First-principles data

compound & case & functional & remark & upper bound on log10(k∞/s⁻¹) at 200 °C & upper bound on log10(k∞/s⁻¹) at 300 °C & upper bound on log10(k∞/s⁻¹) at 400 °C \\
\hline
gas-phase reaction Zn(OMe)2 → Zn(OMe) + OMe & - & a collision-limit estimate on r²SCAN-D4//PBE0-D3(BJ) & not checked against measurements & -16.7 & -10.5 & -6.2 \\
gas-phase reaction AlMe2(SiMe3) → AlMe2 + SiMe3 & - & a collision-limit estimate on ωB97M-V//PBE0-D3(BJ) & not checked against measurements & -14.7 & -9.0 & -5.0 \\
gas-phase reaction [Ga(NCO)3]2 → 2 Ga(NCO)3 & - & a collision-limit estimate on PBE0-D3(BJ) & not checked against measurements & 2.2 & 5.1 & 7.1 \\
the gas-phase reaction Cr(C2H4)(CO)5 → Cr(CO)5 + C2H4 & - & a collision-limit estimate on ωB97M-V//PBE0-D3(BJ) & not checked against measurements & 6.3 & 8.4 & 9.8 \\
gas-phase reaction RhCp(C2Me2)(CO) → RhCp(C2Me2) + CO & C2Me2: 2-butyne & a collision-limit estimate on PBE0-D3(BJ) & not checked against measurements & 3.0 & 5.5 & 7.3 \\
gas-phase reaction Ti(OMe)3(OSiMe3) → Ti(OMe)3 + OSiMe3 & - & a collision-limit estimate on ωB97M-V//PBE0-D3(BJ) & not checked against measurements; unsure, as CCSD(T) disagrees & -29.0 & -20.3 & -14.1 \\
the gas-phase reaction AgBr → Ag + Br & - & a collision-limit estimate on ωB97M(2)//PBE0-D3(BJ) & not checked against measurements & -16.0 & -10.7 & -7.0 \\
gas-phase reaction W(C2H4)(CO)5 → W(C2H4)(CO)4 + CO & - & a collision-limit estimate on r²SCAN-D4//PBE0-D3(BJ) & not checked against measurements & -0.3 & 2.9 & 5.2 \\
gas-phase reaction AlEt3(SMe2) → AlEt3 + Me2S & - & a collision-limit estimate on r²SCAN-D4//PBE0-D3(BJ) & not checked against measurements & 10.1 & 11.5 & 12.5 \\
gas-phase reaction SbH2(NH2) → SbH2 + NH2 & - & a collision-limit estimate on CCSD(T)//PBE0-D3(BJ) & not checked against measurements & -10.1 & -5.3 & -2.0 \\
gas-phase reaction WOF4(NHMe2) → WOF4 + HNMe2 & - & a collision-limit estimate on ωB97M(2)//PBE0-D3(BJ) & not checked against measurements & 4.7 & 7.1 & 8.7 \\
the gas-phase reaction Mo(CO)5(CNMe) → Mo(CO)4(CNMe) + CO & CNMe: methyl isocyanide & a collision-limit estimate on PBE0-D3(BJ) & not checked against measurements & 0.5 & 3.8 & 6.1 \\
gas-phase reaction Te(NEtMe)2 → Te(NEtMe) + NEtMe & - & a collision-limit estimate on PBE0-D3(BJ) & not checked against measurements & 2.9 & 6.0 & 8.2 \\
gas-phase reaction SeMe(NCO) → SeMe + NCO & - & a collision-limit estimate on ωB97M-V//PBE0-D3(BJ) & not checked against measurements & -9.9 & -5.1 & -1.7 \\
gas-phase reaction SnCl3I → SnCl3 + I & - & a collision-limit estimate on CCSD(T)//PBE0-D3(BJ) & not checked against measurements & -9.5 & -4.9 & -1.7 \\
gas-phase reaction SrI2 → SrI + I & - & a collision-limit estimate on PBE0-D3(BJ) & not checked against measurements & -22.1 & -15.4 & -10.8 \\
gas-phase reaction InH2(OH) → InH(OH) + H & - & a collision-limit estimate on PBE0-D3(BJ) & not checked against measurements & -14.1 & -8.7 & -5.0 \\
gas-phase reaction WOCl4(NH3) → WOCl4 + NH3 & - & a collision-limit estimate on PBE0-D3(BJ) & not checked against measurements & 6.6 & 8.3 & 9.5 \\
gas-phase reaction AlH2(OtBu) → AlH2 + OtBu & - & a collision-limit estimate on PBE0-D3(BJ) & not checked against measurements & -32.4 & -23.5 & -17.3 \\
gas-phase reaction Si(iBu)Cl3 → SiCl3 + iBu & - & a collision-limit estimate on ωB97M(2)//PBE0-D3(BJ) & not checked against measurements & -22.8 & -15.3 & -10.0 \\
the gas-phase reaction AlCl2(NH2) → AlCl(NH2) + Cl & - & a collision-limit estimate on ωB97M-V//PBE0-D3(BJ) & not checked against measurements & -38.6 & -28.9 & -22.1 \\
gas-phase reaction SiF3(OH) → SiF2(OH) + F & - & a collision-limit estimate on PBE0-D3(BJ) & not checked against measurements & -54.5 & -41.9 & -33.0 \\
gas-phase reaction ScCp2(nPr) → ScCp2 + nPr & - & a collision-limit estimate on PBE0-D3(BJ) & not checked against measurements & -5.3 & -0.8 & 2.4 \\
gas-phase reaction CrO2I2 → CrO2I + I & - & a collision-limit estimate on r²SCAN-D4//PBE0-D3(BJ) & not checked against measurements & -5.9 & -1.9 & 0.9 \\
gas-phase reaction SiH3(OtBu) → SiH3 + OtBu & - & a collision-limit estimate on PBE0-D3(BJ) & not checked against measurements & -29.6 & -21.2 & -15.3 \\
gas-phase reaction PMe2(hmds) → PMe2 + hmds & hmds: bis(trimethylsilyl)amido & a collision-limit estimate on r²SCAN-D4//PBE0-D3(BJ) & not checked against measurements & -12.6 & -6.8 & -2.7 \\
gas-phase reaction In(thd)3 → In(thd)2 + thd & thd: 2,2,6,6-tetramethyl-3,5-heptanedionato & a collision-limit estimate on PBE0-D3(BJ) & not checked against measurements & -18.4 & -11.1 & -5.9 \\
gas-phase reaction TiCl(OMe)3 → TiCl(OMe)2 + OMe & - & a collision-limit estimate on ωB97M-V//PBE0-D3(BJ) & not checked against measurements; unsure, as CCSD(T) disagrees & -21.1 & -14.0 & -8.9 \\
gas-phase reaction Ni(CO)3(py) → Ni(CO)2(py) + CO & py: pyridine & a collision-limit estimate on PBE0-D3(BJ) & not checked against measurements & 5.3 & 7.3 & 8.8 \\
gas-phase reaction PdMe2(cod) → PdMe2 + cod & cod: 1,5-cyclooctadiene & a collision-limit estimate on ωB97M-V//PBE0-D3(BJ) & not checked against measurements & 2.5 & 5.4 & 7.5 \\
gas-phase reaction Si(NHMe)4 → Si(NHMe)3 + NHMe & - & a collision-limit estimate on ωB97M(2)//PBE0-D3(BJ) & not checked against measurements & -28.9 & -20.3 & -14.2 \\
gas-phase reaction GaCl(OH)2 → GaCl(OH) + OH & - & a collision-limit estimate on PBE0-D3(BJ) & not checked against measurements & -26.2 & -18.4 & -13.0 \\